{"formula": "rhombohedral ordered In0.5Ga0.5S0.25Se0.75", "sg": "R3m", "case": "-1.6% biaxial strain in the (0001) plane", "xc": "PBE+D3(BJ)", "mean atomic volume [Å³/atom]": 25.4}
{"formula": "trigonal N3NbTa2", "sg": "P3m1", "xc": "DFT (r2SCAN)", "near-Fermi-level density of states (DOS, window half-width ≈ 0.4 eV) [states/eV per atom]": 0.252}